DFT results

Hafnium at the bismuth position (Hf_Bi) in BiBO3 (P21/c, monoclinic) (1 in 8) was studied in r²SCAN (remark: doubtful: two programs disagree under PBEsol), where its substitutional energy equals -4.96 eV.
Selenium at the ruthenium position (Se_Ru) in Ca2Ru2O7 (calcium ruthenium oxide) (I41/amd, tetragonal) (1 in 8) was studied in r²SCAN, where its substitutional energy equals 1.60 eV.
Potassium on the rubidium site in RbBeCl3 (No. 12) (on 1 of 6 sublattice sites) was studied in SevenNet-0+D3(BJ) (machine-learned potential), where its substitutional energy equals 0.07 eV.
Germanium at the antimony position (Ge_Sb) (site 1 of 2) in SnSb4Te7 (P-3m1, trigonal) (1 in 12) was studied in rVV10 (remark: doubtful), where its substitutional energy equals 0.14 eV.
Silver at the magnesium position (Ag_Mg) in intermetallic Ca2MgZn3 (P63/mmc, hexagonal) (1 in 6) was studied in HSE, where its substitutional energy equals -0.27 eV.
Within r²SCAN, aluminum at the indium position (Al_In) in intermetallic La4RhIn (C2/c, monoclinic) (1 in 4) is found to have a substitutional energy of 0.58 eV.
Tin at the titanium position (Sn_Ti) in Ti2GaN MAX phase (1 in 16) was studied in r²SCAN, where its substitutional energy equals 4.67 eV.
Tin at the arsenic position (Sn_As) (site 1 of 3) in In2Ga3As3Sb2 (Cm, monoclinic) (1 in 9) was studied in LDA (remark: doubtful: it includes the strain energy of another functional's geometry), where its substitutional energy equals 0.87 eV.
Within r²SCAN, gallium at the zinc position (Ga_Zn) (site 4 of 4) in MgZn2O3 (magnesium zinc oxide) (P3m1, trigonal) (1 in 16) (remark: doubtful) is found to have a substitutional energy of 0.10 eV.
Within PET-OMat-S (machine-learned potential), magnesium at the niobium position (Mg_Nb) in Nb3Te4 (niobium telluride) (P63/m, hexagonal) (1 in 18) is found to have a substitutional energy of 0.49 eV.
Bromine at the iodine position (Br_I) (site 2 of 2) in K2ScTlI6 (potassium scandium thallium iodide) (R3, rhombohedral) (1 in 24) was studied in LDA (remark: doubtful: it includes the strain energy of another functional's geometry), where its substitutional energy equals -0.52 eV.
Antimony at the selenium position (Sb_Se) (3-fold site) in Bi2Se3O10 (C2/c, monoclinic) (1 in 6) was studied in SevenNet-0 (machine-learned potential), where its substitutional energy equals -1.05 eV.